Simulation summary

crystal  space group  system  functional  remark  result
amorphous SiO$_{2}$ with 4.1 OH/nm²  -  gain peak (mostly the umbrella of CH3 bonded to Si) in the infrared difference spectrum (after less before, reacting groups only, field normal to the surface, 20 cm-1 line width) of the step O-H* + SiMe3(OEt) → O-SiMe3* + EtOH, 1.5 nm² cell  r2SCAN+rVV10  such values missed their lab check in r2SCAN+rVV10; one small patch, and a learned potential made the glass; the product may have lower forms  harmonic normal-mode frequency 1274 1/cm
3C-SiC  F-43m  O on C's site next to a vacancy of Si, 3C polytype, charge -1, spin 1/2, about Cs symmetry  DD-PBE0 on HSE06 geometries  -  net unpaired spin on all carbon atoms combined 0.95 electrons; net unpaired spin on all oxygen atoms combined 0.00 electrons; net unpaired spin on all silicon atoms combined 0.05 electrons